Calculated properties

1. freestanding (001)-oriented monoclinic HfO₂ (P21/c) thin film with a thickness of 6 cation layers, 2×1 cell, bare, doped with 2 Lu for Hf and 1 O vacancy per 53 Å² cell, dopants in the second cation layer: r2SCAN on r2SCAN+rVV10 geometries (remark: not checked against measurements; includes a move of the O vacancy to the surface) E_sol(Lu), bixbyite Lu₂O₃ consumed, monoclinic HfO₂ released 0.340 eV per Lu, vacuum-level offset of the doped film minus that of the undoped film (dopant-side face relative to the opposite face) -1.08 eV